Simulation summary

- rhombohedral ZnSbP [R3m]: AM05 DOS within ~0.4 eV of EF 0.304 states/eV per atom
- orthorhombic NbTaHf2Si2 [Pma2], 2/2 SL: GGA-PBEsol DOS within ~0.4 eV of EF 0.527 states/eV per atom
- MgTaPtAu [P4/mmm], 2 + 2 superlattice: r²SCAN DOS within ~0.4 eV of EF 0.519 states/eV per atom
- trigonal ZrHfSe2Te2 [P-3m1], 2/2 SL: r2SCAN+D3(BJ) atomic volume 28 A^3/atom
- tetragonal GaPdLaN [P4/nmm]: r²SCAN atomic volume 18 A^3/atom
- orthorhombic AuAgCa4N2 [Amm2], 1/1 SL: GGA-PBEsol ΔHf -0.8 eV atom⁻¹
- cubic indium(II) sulfide [Fm-3m]: LDA (VWN) computed E_gap 0.0 eV [experiment: InS (orthorhombic, Pnnm): band gap 1.9 eV]
- tetragonal Pt3Nb [I4/mmm]: BLYP (remark: doubtful: it includes the strain energy of another functional's geometry) ΔHf -0.6 eV atom⁻¹
- monoclinic ZrHfB [P2/m], 1/1 SL: MACE-MPA-0 (machine-learned potential) G_Hill 63.81 GPa, isotropic Young's modulus in the Voigt–Reuss–Hill (VRH) scheme 165.0 GPa, Poisson's ratio (Voigt–Reuss–Hill average) 0.293, longitudinal wave velocity of the polycrystalline aggregate 4.828 km/s, S-wave velocity of the polycrystalline material 2.612 km/s, Debye temperature derived from elastic moduli 340.2 K
- Nb2Se3 [P21/m]: DFT-LDA (remark: doubtful: it includes the strain energy of another functional's geometry) ΔHf -0.9 eV atom⁻¹
- tetragonal Al2YLaO6 [P4/mmm], 2/2 SL: DFT-LDA electron band mass 0.49 m₀
- NaCaSb [F-43m]: r²SCAN computed E_gap 1.9 eV